1. Hf2ZrSiO8 [Pmm2, orthorhombic]: PBEsol volume 10.4 Å³/atom